Computed values

| Crystal | Case | Functional | Remark | Result |
|---|---|---|---|---|
| RuO4 on the clean bixbyite Y2O3(111) surface | coverage 0.52 per nm², intact | r2SCAN+rVV10 | the gap nearly closes, so it's sensitive to the cell and method | Bader charge on the adsorbate (net, positive for electron loss) -0.76 e; vacuum level shift ΔE_vac due to adsorption 0.43 eV; absolute Hirshfeld spin moment of the adsorbate 0.74 μ_B |
| CsCl-type RhAl(110) roughened by a two-layer-high mound of about one monolayer of its own atoms | 100 Å² surface cell | r2SCAN + Boltzmann transport | this method missed its lab check on pure metals; a wider cell would probably scatter more | surface diffuseness 1 − p (0 = fully specular) 0.397; ⟨Δρ·d⟩ per surface, average over current directions, thick film 11.24 μΩ cm nm; resistivity increase due to surface scattering times film thickness, per surface, for thick films carrying current along [001] 13.45 μΩ cm nm; resistivity increase due to surface scattering times film thickness, per surface, for thick films carrying current along [1-10] 9.07 μΩ cm nm |
| thermal ALD of Ru on Ru(0001) using sequential CpRu(CO)2Me, O2 and NH3 pulses | doses: 10 Pa for 2 s then 100 Pa for 10 s then 100 Pa for 10 s, with 5 s purges | a mean-field microkinetic model on r2SCAN+rVV10//rev-vdW-DF2 (worse than guessing on published processes) | this model missed its lab check; the model has no sink for the precursor's carbon, so any that stays limits growth; self-limited growth | net Ru loading per cycle at T = 300 °C 3.2 atoms/nm²; net Ru loading per cycle at T = 400 °C 3.2 atoms/nm² |
| gas-phase dissociation ZnEt(OtBu) → ZnEt + OtBu | - | PBE0-D3(BJ)//ωB97X-D3(BJ) | not checked against measurements | bond cleavage energy at 0 K 3.59 eV |
| Mo2N(001) slab (β phase, Mo/N termination) with MoO2(NH)Cl2 adsorbed | - | optB88-vdW//rev-vdW-DF2 | the same calculation in rev-vdW-DF2 missed its lab check | formation energy relative to Mo(s), HCl(g), NH3(g), H2O(g) and H2(g) -5.78 eV |
| reaction MoH2(EtCp)2(g) + 7 HCHO(g) → Mo(s) + 7 C2H2(g) + 7 CO(g) + 10 H2(g) | - | RPBE//rev-vdW-DF2 | this method missed its lab check, putting depositions too far uphill | electronic energy change of the reaction, ΔE 18.06 eV; reaction Gibbs energy at 200 °C with all gaseous species at partial pressures of 1 bar 4.81 eV; reaction Gibbs energy at 300 °C with all gaseous species at partial pressures of 1 bar 2.53 eV; reaction Gibbs energy at 400 °C with all gaseous species at partial pressures of 1 bar 0.23 eV |
| amorphous In-Ga-Zn oxide (In:Ga:Zn = 3:1:1) | O atom (bonded to 4 In; 3.07 Å from the defect) at interstitial H (charge +1; as a hydroxyl; nearest metals In at 2.5 Å, Zn at 2.6 Å, In at 2.8 Å, In at 2.8 Å and Zn at 2.8 Å) | r2SCAN | not checked against measurements; a learned potential made the glass; includes a lasting rearrangement of the glass; without the cell's charged background, about 0.2 eV higher per unit of positive charge; with the core hole its sign may differ | initial-state O 1s binding energy relative to the average for oxygen in the defect-free film 0.04 eV; defect-induced initial-state shift in the O 1s binding energy of the same atom 0.14 eV |
| anatase TiO2 with 2 In for Ti and 1 W for Ti in 8 formula units | lowest arrangement found, stress-free, space group P1, the ideal anatase cell's axes a ≤ b, single domain at 0 K and fixed strain | LDA | the same calculation in r2SCAN+rVV10 missed its lab check; the cell is polar, so this may be a frozen ferroelectric's response | ΔD/(ε0 ΔE) along b between E = ±1 MV/cm 53.6; ΔPb at 1 MV/cm (stiffer polarity) 4.17 μC/cm²; energy stored per unit volume in a 1 MV/cm field along the stiffer of the ±b directions 1.92 J/cm³; b-axis polarization induced by a 1 MV/cm field of the softer polarity 5.13 μC/cm²; stored energy density U under an electric field of 1 MV/cm in the more polarizable sense along b 2.44 J/cm³ |